Simulation summary

With r2SCAN, we obtain for VNi₆Pd (space group P4/mmm) a ρ × λ (worst axis) of 9.58 ×10⁻¹⁶ Ω m² and a transport spin polarization Pt of 10 %. With r2SCAN, we obtain for La₃Ga₄Al₄ (space group Immm) a ρ × λ (worst axis) of 37.3 ×10⁻¹⁶ Ω m². Calculations on Nb₃Mn₈Al (space group Cm) with r2SCAN yield a ρ × λ (worst axis) of 73.9 ×10⁻¹⁶ Ω m². With r2SCAN, we obtain for Ti5Mn (space group P4/mmm) a ρ × λ (worst axis) of 27.1 ×10⁻¹⁶ Ω m². Calculations on La₂PtTe (space group R-3m) with r2SCAN+rVV10 yield a ρ × λ (worst axis) of 66.9 ×10⁻¹⁶ Ω m². With r2SCAN, we obtain for Pd₅Pt₄Ga₄ (space group I4/m) a ρ × λ (worst axis) of 16.4 ×10⁻¹⁶ Ω m². Calculations on ScIrGe (space group Pnma) with r2SCAN yield a ρ × λ (worst axis) of 62.9 ×10⁻¹⁶ Ω m². Calculations on Zr₃S₄ (space group Cmmm) with r2SCAN yield a ρ × λ (worst axis) of 15.6 ×10⁻¹⁶ Ω m².